Calculated properties

Compound, Space group, Case, Functional, Mean distance to the nearest neighbour [Å], Distance between the film's outermost nuclei [Å], Shortest distance between two atoms [Å]
Pt3Ag2, R-3m, "(0001) surface, 11.7 Å film", DFT (r2SCAN), 2.782, 9.499, 2.782
tetragonal CoPtNi2 (100) surface, I4/mmm, 9.0 Å film, DFT-PBEsol, 2.490, 7.255, 2.455
SrAg2Al2, P4/nmm, "(110) surface, 6.6 Å film", DFT (r2SCAN), 2.724, 4.853, 2.488
YAgSSe, P21, "(001) surface, 13.0 Å film", hybrid DFT (HSE06), 2.557, 13.01, 2.444
CdSn2Te3, I4/mmm, "(100) surface, 8.8 Å film", DFT (r2SCAN), 2.918, 7.914, 2.826
trigonal RbSnInCl6 (11-20) surface, P312, 3.5 Å film, DFT (r2SCAN), 2.504, 3.089, 2.378
tetragonal La3Zn2 (101) surface, I4/mmm, 11.0 Å film, DFT (r2SCAN), 3.134, 10.16, 3.018
Au8In, C2/m, "(100) surface, 12.9 Å film", DFT-PBEsol, 2.817, 11.26, 2.776
tetragonal Ir3Pt (110) surface, P4/mmm, 3.8 Å film, DFT (r2SCAN), 2.592, 1.921, 2.557
monoclinic Mg2HfZr3N6 (010) surface, C2/m, 4.8 Å film, DFT (r2SCAN), 2.173, 3.191, 2.148
MgHfAs2, R-3m, "(10-10) surface, 4.4 Å film", DFT-PBEsol, 2.574, 4.475, 2.540
cubic PuRh3 (111) surface, Pm-3m, 6.8 Å film, DFT (r2SCAN), 2.719, 4.968, 2.690
tetragonal SrTe3 (100) surface, P-421m, 7.8 Å film, DFT-PBEsol, 3.068, 6.880, 2.940
wolframite-type InVO4, P2/c, "(001) surface, 9.8 Å film", DFT (r2SCAN), 1.819, 9.163, 1.675
tetragonal TiRu2Pt2Al3 (110) surface, P4mm, 6.5 Å film, DFT (r2SCAN), 2.542, 4.594, 2.448
monoclinic Sc6Te3SeS2 (010) surface, C2/m, 17.4 Å film, DFT (r2SCAN), 2.668, 16.25, 2.566